r²SCAN+rVV10 gives ZrIr2SSe5 in Cm (at 1.5 GPa) (remark: without LO-TO splitting) a highest-frequency Γ mode without LO–TO splitting of 343 cm^-1.

PET-MAD-S 1.6 (machine-learned potential) gives RbCdAs in P4/nmm a cell volume per atom of 30 Å3/atom.

r²SCAN+rVV10 gives AlB2N3 in Cm (+1% biaxial strain in the (001) plane) an E_strain of 2.720 meV atom⁻¹ and an average in-plane stress (tensile positive) of 5.394 GPa.

r2SCAN predicts that Cd2HgSeTe2 in Cm has a calculated density of 6.348 g/cm^3, an avg. NN distance rNN of 2.726 angstrom, a lattice parameter a of 15.06 angstrom, a unit cell dimension b of 4.552 angstrom, a c lattice constant of 6.404 angstrom and an angle between the a and c axes of the conventional cell of 115.2 °.

TPSS predicts that SiGe7 in R3 (remark: doubtful: it includes the strain energy of another functional's geometry) has a mixing energy relative to Si and Ge in the Ia-3 structure of 13.50 meV atom⁻¹.

rVV10 gives SbTeS2 in P1 (on the lattice of AsTeS2) a min. optical phonon freq. at Γ (imag. as negative) of 41.98 cm^-1.

r2SCAN gives Ti6SeO5 in P-62m a calculated density of 5.675 g/cm^3, an avg. NN distance rNN of 2.197 angstrom, a lattice parameter a of 5.082 angstrom, a c lattice constant of 5.838 angstrom, an average distance d_avg from O to the 6 nearest atoms of 2.213 angstrom and an average distance d_avg from Se to the 6 nearest atoms of 2.365 angstrom.

PET-OMat-S (machine-learned potential) predicts that AlWCN in P3m1 (remark: without LO-TO splitting) has a highest-frequency Γ mode without LO–TO splitting of 724 cm^-1.

DD-r²SCANH predicts that TiSi3C4 in Amm2 (+0.75% uniaxial strain along [010]) has a calculated Eg (direct) of 2.524 eV.

r2SCAN gives CaSr3S4 in P4/mmm (+3% biaxial strain in the (100) plane) a min. optical phonon freq. at Γ (imag. as negative) of 62.39 cm^-1, an average ε∞ of 4.282 and a directionally averaged long-wavelength refractive index of 2.069.

r2SCAN gives Mg2Zn2S3Se in P3m1 (+2% uniaxial strain along [11-20], other dimensions held) (remark: without LO-TO splitting) a highest-frequency Γ mode without LO–TO splitting of 381 cm^-1.

HSE06+BSE predicts that BeLi2SnS4 in I-4 has a binding energy of the lowest zero-momentum exciton of 0.364 eV, a first bright exciton energy EX of 3.292 eV and a refractive index n at 589 nm with electron-hole interaction of 2.420.

B1WC predicts that LiVCoAl in F-43m (+2.4% biaxial strain in the (001) plane) has a calculated band-gap energy of 0.9 eV.

WC gives La3LuO6 in P3m1 (+1.2% uniaxial strain along [0001]) a calculated band-gap energy of 3.7 eV.

r2SCAN predicts that TiSiC2 in P3m1 (at 6 GPa) has a min. optical phonon freq. at Γ (imag. as negative) of 210.6 cm^-1, a mean κ_lat (T = 300 K) of 105.8 W/(m K), a phonon thermal conductivity κph in the plane normal to c at 300 K of 124.2 W/(m K), a c-axis component of the lattice thermal conductivity tensor at 300 K of 68.88 W/(m K) and a κl,avg (300 K, no isotope scattering) of 114.2 W/(m K).

PET-OMat-S (machine-learned potential) predicts that NaGeSb in P6_3mc has a min. optical phonon freq. at Γ (imag. as negative) of 29.37 cm^-1.

PET-OMat-S (machine-learned potential) gives Zn5AgSi in P4/mmm an isotropic shear modulus μ (Hill approximation) of 21.03 GPa, a Young's modulus E in the Hill approximation of 57.56 GPa, an elastic stiffness constant C11 of 116.9 GPa, an elastic stiffness constant C12 of 41.53 GPa, an elastic stiffness constant C13 of 62.42 GPa and an elastic stiffness constant C33 of 92.00 GPa.

r2SCAN predicts that Na2MgZnB2N4 in C222 has a cell volume per atom of 14 Å3/atom.

r²SCAN+D4 predicts that CsKRb2Na4Te4 in I4mm has a cell volume per atom of 37 Å3/atom.

LDA gives YTaAs in I4/mmm (+2.25% biaxial strain in the (001) plane) a density of electronic states g(E) within roughly 0.2 eV on either side of the Fermi level of 0.659 states/eV per atom.

PBEsol predicts that KNaZn2P2 in P-3m1 has a formation energy from the elements of -0.4 eV per atom.

LDA predicts that CaAgSeCl in R-3m has a formation energy from the elements of -1.5 eV per atom.

MACE-MPA-0 (machine-learned potential) predicts that Ni3PtAu4 in R-3m has a formation energy from the elements of 0.1 eV per atom.

r2SCAN gives ZnAlGaSe3Te in P1 a formation energy from the elements of -0.8 eV per atom.

SCAN predicts that SrMg2InGe in I4mm has a cell volume per atom of 25 Å3/atom.

OFR2 predicts that Sr2ScAlO6 in Fm-3m has a formation energy from the elements of -2.8 eV per atom.

r2SCAN predicts that ScHfN2 in R-3m has a ρ(300 K) of 11 uOhm cm.

rVV10 gives B2Cl3I3 in P-6 (at 1.5 GPa) a min. optical phonon freq. at Γ (imag. as negative) of 44.25 cm^-1.

PBEsol predicts that Sc2TiCo3 in P2/m has a cell volume per atom of 14 Å3/atom.

r2SCAN gives Co2C in Pnnm (-1.2% uniaxial strain along [100]) a min. optical phonon freq. at Γ (imag. as negative) of 139.6 cm^-1.

r2SCAN predicts that Mg2BeHgZn2Te6 in C2 has a CBM effective mass of 0.17 mₑ.

PBEsol predicts that CsRbPb2Br6 in Pmn2_1 has a formation energy from the elements of -1.4 eV per atom.